Calculations on orthorhombic rubidium silver iodide (Rb2AgI3) (space group Pnma, orthorhombic) with r2SCAN+rVV10 yield an elastic modulus c44 of 6.9 GPa, an elastic modulus c55 of 7.2 GPa and an elastic modulus c66 of 9.8 GPa.
With r2SCAN, we obtain for tetragonal intermetallic ScTaPd6 (space group P4/mmm, tetragonal) an elastic modulus c11 of 282 GPa, an elastic modulus c12 of 148 GPa, an elastic modulus c13 of 144 GPa, an elastic modulus c33 of 280 GPa, an elastic modulus c44 of 108 GPa and an elastic modulus c66 of 113 GPa.
Calculations on orthorhombic ordered In0.5Al0.5N (space group Pmc21, orthorhombic) with r2SCAN yield an elastic modulus c44 of 79.8 GPa, an elastic modulus c55 of 76.7 GPa and an elastic modulus c66 of 74.9 GPa.
With r2SCAN, we obtain for monoclinic intermetallic YMn3Al9 (space group C2/m, monoclinic) an elastic modulus c44 of 86.2 GPa, an elastic modulus c55 of 69.2 GPa, an elastic modulus c66 of 67.5 GPa, an elastic modulus c15 of 4.2 GPa, an elastic modulus c25 of -5.4 GPa and an elastic modulus c35 of -4.6 GPa.
Calculations on monoclinic AlAsGeSr2 (space group P21/m, monoclinic) with r2SCAN+rVV10 yield an elastic modulus c11 of 60.1 GPa, an elastic modulus c12 of 20.1 GPa, an elastic modulus c13 of 24.4 GPa, an elastic modulus c22 of 102 GPa, an elastic modulus c23 of 18.5 GPa and an elastic modulus c33 of 55.4 GPa.
With r2SCAN+rVV10, we obtain for δ-CsI3Pb (space group Pnma, orthorhombic) an elastic modulus c11 of 21.2 GPa, an elastic modulus c12 of 13.9 GPa, an elastic modulus c13 of 10.9 GPa, an elastic modulus c22 of 25.1 GPa, an elastic modulus c23 of 10.9 GPa and an elastic modulus c33 of 26.2 GPa.
With r2SCAN, we obtain for orthorhombic intermetallic LuSn2 (space group Cmcm, orthorhombic) an elastic modulus c11 of 113 GPa, an elastic modulus c12 of 41.3 GPa, an elastic modulus c13 of 61.9 GPa, an elastic modulus c22 of 91.4 GPa, an elastic modulus c23 of 37.5 GPa and an elastic modulus c33 of 124 GPa.
With r2SCAN+rVV10, we obtain for C9H14ClNO4S2 (space group P-1) an elastic modulus c24 of 5.3 GPa, an elastic modulus c25 of -0.1 GPa, an elastic modulus c26 of 2.4 GPa, an elastic modulus c34 of 1.8 GPa, an elastic modulus c35 of -3.6 GPa and an elastic modulus c36 of -1.8 GPa.
Calculations on tetragonal intermetallic Ca2NiZn3Ga4 (space group P-4m2, tetragonal) with r2SCAN yield an elastic modulus c11 of 121 GPa, an elastic modulus c12 of 26.9 GPa, an elastic modulus c13 of 57.1 GPa, an elastic modulus c33 of 115 GPa, an elastic modulus c44 of 27.2 GPa and an elastic modulus c66 of 29.4 GPa.
Calculations on rhombohedral intermetallic Mg3Ni2 (space group R-3, rhombohedral) with r2SCAN yield an elastic modulus c15 of -5.0 GPa.
With r2SCAN+rVV10, we obtain for monoclinic barium lanthanum sulfide (BaLa4S5) (space group C2/m, monoclinic) an elastic modulus c46 of -22.8 GPa.
With r2SCAN, we obtain for hexagonal tantalum vanadium sulfide (Ta3VS6) (space group P6322, hexagonal) an elastic modulus c11 of 234 GPa, an elastic modulus c12 of 58.1 GPa, an elastic modulus c13 of 45.5 GPa, an elastic modulus c33 of 165 GPa and an elastic modulus c44 of 75.0 GPa.